Computed values

Within DFT-HSE06, Sb on Si's site in ZrSiO4 (I41/amd) (remark: this charge state isn't settled) is found to have a closest antimony–oxygen distance, charge state +1 of 1.82 Å, a Sb displacement from the ideal lattice site, charge state +1 of 0.00 Å, a closest antimony–oxygen distance, charge state -1 of 1.98 Å, a Sb displacement from the ideal lattice site, charge state -1 of 0.52 Å, a closest antimony–oxygen distance, charge state -3 of 1.98 Å and a Sb displacement from the ideal lattice site, charge state -3 of 0.68 Å.
Within DD-RSH-CAM, Sb on Ta's site in B-Ta2O5 (C2/c) (remark: this charge state isn't settled) is found to have a closest antimony–oxygen distance, charge state +2 of 1.86 Å and a Sb displacement from the ideal lattice site, charge state +2 of 0.21 Å.